reactant complex of the gas-phase protolysis TiCpCl3 + N2H4 → Ti(NH2NH)Cl3 + CpH, S = 0 by r²SCAN-D4//ωB97X-D3(BJ) (remark: not checked against measurements) → ΔH(298 K) relative to separated reactants -49.8 kJ mol⁻¹
product-side complex on the gas-phase ligand-exchange pathway from MoO(CH3)Cl3 + Al(CH3)3 to MoO(CH3)2Cl2 + Al(CH3)2Cl, S = 0 by PBE0-D3(BJ)//ωB97X-D3(BJ) (remark: not checked against measurements) → ΔH(298 K) relative to separated reactants -120.6 kJ mol⁻¹
reactant complex of the gas-phase abstraction Al(CH3CH(CH3)O)(CH3)2 + O → Al(CH3CH(CH2)O)(CH3)2 + OH, triplet state by ωB97M-V//ωB97X-D3(BJ) (remark: not checked against measurements) → ΔH(298 K) relative to separated reactants -145.9 kJ mol⁻¹
product complex of the gas-phase abstraction Ni(tmeda)Cl2 + Cl → Ni(CH3N(CH2)CH2CH2N(CH3)CH3)Cl2 + HCl, doublet; tmeda: tetramethylethylenediamine by r²SCAN-D4//ωB97X-D3(BJ) (remark: not checked against measurements; spin-contaminated) → ΔH(298 K) relative to separated reactants -159.6 kJ mol⁻¹